Calculated properties

At the spin-polarised G0W0@HSE06 level, Li2Mn3F8 in R-3m (start: HSE06) shows a height of the lowest empty d state above the conduction band bottom from one-shot GW on top of HSE06 of 2.41 eV.
According to r2SCAN+rVV10, the (011) face of ordered CuTe0.75S0.25 in Pmn21 has a γ_surf of 0.4 J m⁻².
At the DFT (PBEsol) level, HfV2H4 in I41/a shows a bulk elastic modulus of 183 GPa.
According to r2SCAN meta-GGA, Gd3ScO6 in Ia-3 has a largest atom-resolved magnetic moment of 6.85 μB, a μ_0M of 0.00 T and an energetic preference for ferromagnetism over the lowest-lying alternative ordering of -5 meV per magnetic atom.
According to HSE06 hybrid DFT, Ca4CdS5 in R3m has a ΔH_f of -1.8 eV atom⁻¹.
According to r2SCAN meta-GGA, KFe2GeN in Cmcm has a bulk elastic modulus of 67 GPa.
According to r2SCAN meta-GGA, Zr2PbC MAX phase has a calculated bandgap energy of 0.0 eV.
At the r2SCAN+rVV10 level, CdAlSbS in Pca21 shows a bulk elastic modulus of 56 GPa.